| crystal | symmetry | theory | E_vac − E_F [eV] |
|---|---|---|---|
| (3 2 1)-oriented tetragonal Fe8 Si1 surface | I4/mmm, no. 139 | DFT-r2SCAN | 3.87 |
| (1 1 0)-oriented tetragonal La2 Sb4 Zn1 surface | P-4m2, no. 115 | DFT-r2SCAN | 3.97 |